Computed values

With revPBE, we obtain for Pb2GeSn (P3m1) a formation energy from the elements of 0.20 eV/atom.

Calculations on PbMgSSe (P3m1) with PBE yield a formation energy from the elements of -0.86 eV/atom.

Calculations on ReSSe (P-3m1) with vdW-DF-cx yield a formation energy from the elements of -0.35 eV/atom.

Calculations on SnGeSi2O8 (Cmm2) with rSCAN (remark: doubtful: it includes the strain energy of another functional's geometry) yield a formation energy from the elements of -2.33 eV/atom.